Ta2NbWO8 (C2/m) by DFT (PBE) => cell parameter a 9.960 angstrom, unit-cell edge length b 5.698 angstrom, lattice parameter c 4.980 angstrom, theoretical density 9.009 g/cm^3, mean distance to the closest neighbouring atom 2.016 angstrom, β (conventional cell) 90.20 °
Sc2YInO6 (No. 146) by r2SCAN meta-GGA => mean atomic volume 12.6 Å^3/atom
SnC (P63mc) by LDA (VWN) => calculated minimum direct band gap 0.912 eV
AuBiH4 (No. 65), external pressure of 4.5 GPa by r²SCAN+D4 => calculated band gap 0.00 eV
GeSiCSn (Pmm2), at 8 GPa by PET-MAD-S 1.6 (machine-learned potential) => mean atomic volume 16.8 Å^3/atom
Zn2SSe (P3m1), -4.5% biaxial strain in the (0001) plane by DFT (PBE) => hole conductivity effective mass (directional harmonic mean) 0.319 m_0, strain-induced change in total energy 39.64 meV per atom, avg. in-plane stress (+ = tension) -6.655 GPa
LuGaAl2O6 (No. 8) by DFT (PBEsol) => electron band mass 0.36 m_0
SnGeO4 (I-4) by HSE06@PBE => calculated band gap 4.37 eV